* orthorhombic Sr-Au-Cd compound SrAuCd [Pnma, no. 62], relaxed using the r2SCAN functional, b the shortest axis and c the longest: r²SCAN ρλ along the a axis at constant λ 21.6 ×10⁻¹⁶ Ω m², ρ₀λ product along b (constant mean free path approximation) 14.7 ×10⁻¹⁶ Ω m², ρλ along the c axis at constant λ 21.9 ×10⁻¹⁶ Ω m², ρ×λ figure of merit (constant mean free path, from the isotropic average of the conductivity tensor) 18.8 ×10⁻¹⁶ Ω m²
* an isolated pair of neutral C and Pb atoms, lowest electronic state found, relative to the separate atoms: scalar-relativistic CCSD(T) (remark: not checked against measurements) interatomic potential at 0.3 Å 3182.4 eV, interatomic potential at 0.35 Å 2154.8 eV, interatomic potential at 0.4 Å 1512.6 eV, interatomic potential at 0.45 Å 1095.5 eV, interatomic potential at 0.5 Å 810.0 eV, interatomic potential at 0.6 Å 456.8 eV
* In-Ga-O in the amorphous phase (In:Ga at. ratio 1:2), O atom (bonded to 1 In and 2 Ga; 3.46 Å from the defect) at interstitial H (charge -1; as H on metal; nearest metals Ga at 1.5 Å, Ga at 2.2 Å, Ga at 2.8 Å, Ga at 3.1 Å and Ga at 3.7 Å): HSE06 on r2SCAN geometries (remark: such values missed their lab check; a learned potential made the glass; usually not the lowest form at this charge; includes a lasting rearrangement of the glass) ¹⁷O quadrupole coupling constant (C_Q) 5.66 MHz
* MeCHO adsorbed on dried amorphous SiO2, with strained, exposed Si and 1.4 free OH per nm², molecularly adsorbed at 0.69 per nm²: r2SCAN+rVV10 (remark: one small patch, and a learned potential made the glass; the surface is metastable, as it has a lower form; at best metastable, as a reacted form is lower in r2SCAN+rVV10) shortest adsorbate–surface O–Si distance 1.84 Å, largest Δd(C-O) on adsorption 0.035 Å, largest change in C-C bond length on adsorption -0.034 Å, largest Δd(C-H) on adsorption 0.017 Å
* C54 TiSi2 [Fddd], S on Si's site: RPBE (remark: not checked against measurements) lowest principal value of the force dipole tensor (positive when it dilates the crystal) -2.7 eV, second-largest principal component of the elastic dipole tensor (positive if the defect expands the lattice) -0.1 eV, maximum eigenvalue of the elastic dipole tensor P<sub>ij</sub> (positive = expansive) 0.8 eV
* a-BN (sp²), one H2 molecule: r2SCAN on r2SCAN+rVV10 geometries (remark: not checked against measurements; the glass is a bond-switching model; for the intact gas, which may also react with the glass) solution energy E<sub>sol</sub> at the lowest-energy site (gas-phase reference, negative = bound, median over 5 simulation cells) -0.05 eV
* 2L MoS<sub>2</sub> (3R, AbA/BcB), bottom-up stacking notation, uppercase anions, clamped-ion calculation in an external out-of-plane field D/ε0 (up is positive), top-minus-bottom vacuum potential difference with the external ramp removed: r2SCAN+rVV10 (remark: not checked against measurements) potential jump in a -2 V/nm applied perpendicular field -2100.1 mV, potential jump in a -1 V/nm applied perpendicular field -1077.2 mV, potential jump in a -0.4 V/nm applied perpendicular field -463.5 mV, potential jump in a 0 V/nm applied perpendicular field -54.3 mV, potential jump in a 0.4 V/nm applied perpendicular field 354.9 mV, potential jump in a 1 V/nm applied perpendicular field 968.4 mV
* gaseous GeH2(NMe2)2, name: bis(dimethylamino)germane: ωB97M-V//ωB97X-D3(BJ) N 2p character of the vertically ionized orbital 72 %, H 1s character of the vertically ionized orbital 22 %, rms radius of the hole orbital for vertical ionization 1.8 Å
* the gas-phase dissociative electron attachment e⁻ + SF4Cl → SF3Cl + F⁻: r2SCAN-D4//ωB97X-D3(BJ) (remark: not checked against measurements) thermodynamic threshold energy at 0 K -1.10 eV
* a Si dangling bond (backed by two Si and one O) near the interface of SiO2 on Si(001), 1.3 Å into the Si from interface 1: HSE06 (remark: one site in one model; this method failed its lab check) defect level (+1/0) above E<sub>V</sub> of silicon 0.28 eV
* otherwise H-covered Si(001)-2×1, band of the Si-H stretch of SiH bonded to Ge and two Si (one mode per cell) at the reacting site after the step GeH4(g) → GeH3* + H* (at the two atoms of one dimer (bare Si and bare Ge)), 2.4 nm² cell: r2SCAN+rVV10 (remark: not checked against measurements; this method's intensities are noisy on Si and Ge, and weak ones by twofold or more; the product may have lower forms) I<sub>IR</sub> per cell (E ⊥ surface) 20 km/mol
* gas-phase dissociation OsMe → Os + CH3: B2GP-PLYP-D3(BJ)//ωB97X-D3(BJ) (remark: not checked against measurements) bond dissociation energy at 0 K 2.49 eV
* amorphous InGaZnO<sub>4</sub> with a surface OH density of 6.9 nm⁻², surface O atom (bonded to Zn and Ga, and to Ga of the adsorbate; 0.6 Å below the adsorbate-free surface's top heavy atom) beside the adsorbed product of the step O-GaMe2* + H2O → O-GaMe(OH)* + CH4 (earlier: GaMe3 binds at O-H and loses Me as CH4), θ = 0.86 nm⁻²: PBEsol ΔSCF on r2SCAN+rVV10 geometries (remark: its lab check passed, but had no case like this; one small patch, and a learned potential made the glass; the surface is metastable, as it has a lower form; the product may have lower forms) O 1s BE (vs. E<sub>vac</sub> of the adsorbate-free surface, one-point calibration to experiment) 535.23 eV, O 1s binding energy shift relative to the substrate peak 0.58 eV
* adsorbed C<sub>2</sub>F<sub>6</sub> on hydroxylated alpha-Al<sub>2</sub>O<sub>3</sub>(0001), 15.3 bridging OH/nm², molecularly adsorbed at 0.73 per nm²: r2SCAN+rVV10 (remark: not checked against measurements) E<sub>slab</sub>+ads − E<sub>slab</sub> − E<sub>ads</sub>,free -0.30 eV
* Ti + Ru system (two neutral atoms in free space), lowest electronic state found, head-on collision, vs. center-of-mass energy: scalar-relativistic LDA (remark: not checked against measurements) r<sub>min</sub>(E = 1000 eV) 0.586 Å, r<sub>min</sub>(E = 3000 eV) 0.4037 Å
* gaseous Al(CH3CH(CH2)CH3)2Br: PBE0-D3(BJ) aluminum-bromine bond length (central atom to ligand atom) 2.281 Å, aluminum-carbon bond length (central atom to ligand atom) 1.953 Å, intrinsic atomic orbital charge of the central Al atom 1.00 e, central-atom Al net charge from Bader charge analysis 2.27 e